DFT results

1. Zr3Ti4 (P6_3/m, no. 176): r2SCAN meta-GGA average partial charge on titanium by Bader partitioning 0.28 e
2. YbAgAuSi2 (I-4m2, no. 119): r2SCAN meta-GGA principal component of the electric field gradient at the gold site -7.28 ×10²¹ V/m², (V_xx − V_yy)/V_zz at the Au site 0.00, absolute value of the nuclear quadrupole coupling constant of gold 96.2 MHz, frequency of the uppermost Au NQR line 48.1 MHz
3. RbKFeO3 (P-1, no. 2): r2SCAN+SOC Fe orbital moment for magnetization along [1 −0.61 −0.61] 0.001 Bohr magnetons, Fe orbital moment for magnetization along [0.24 −0.94 1] 0.009 Bohr magnetons
4. V2IrGa (Immm, no. 71), Mössbauer signal from 193Ir nuclei: r2SCAN meta-GGA Ir quadrupole splitting 5.08 mm/s, principal component of the electric field gradient at the iridium site 32.1 ×10²¹ V/m², (V_xx − V_yy)/V_zz at the Ir site 0.39
5. CoNi2Pt6 (Fmmm): r2SCAN meta-GGA (V_xx − V_yy)/V_zz at the Co site 0.11
6. V2Ni9Ge (P4/mmm, no. 123): r2SCAN+SOC magnetic anisotropy energy density 0.23 MJ/m³, magnetocrystalline anisotropy energy 0.096 meV per magnetic atom
7. Ba3CeNp2O9 (P-3m1, no. 164): r2SCAN shifted to the HSE06 gap refractive index in the long-wavelength limit 2.10, ε_∞ 4.40, real refractive index (589 nm) 2.25, long-wavelength Δn 0.020, birefringence at 589 nm 0.051, direct absorption onset at α = 1 μm⁻¹ 2.57 eV
8. ZnTaO3 (P-1, no. 2): r2SCAN+SOC S (undoped, τ ∝ 1/DOS, 900 K) -697 uV/K
9. K2MgMo2O8·2H2O (P-1, no. 2), 300 K: r2SCAN meta-GGA percentage contribution of four-phonon processes to the scattering of heat-carrying phonons 11, coherence contribution to lattice thermal conductivity in percent 18
10. ThCr2Si2-type BaRh2As2 (I4/mmm, no. 139): r2SCAN meta-GGA sum of the elastic compliance constants s11 and s12 at 0 K 7.17 1/TPa, S13 at 0 K -4.00 1/TPa, S33 at 0 K 14.2 1/TPa
11. V6O13 (C2/m): r2SCAN meta-GGA magnon bandwidth 942 meV, D_sw 209 meV Å², exchange constant A 1.5 pJ/m
12. La2IrZn (Amm2, no. 38): r2SCAN meta-GGA principal component of the electric field gradient at the iridium site 23.7 ×10²¹ V/m², (V_xx − V_yy)/V_zz at the Ir site 0.87, absolute value of the nuclear quadrupole coupling constant of iridium 468 MHz, frequency of the uppermost Ir NQR line 262 MHz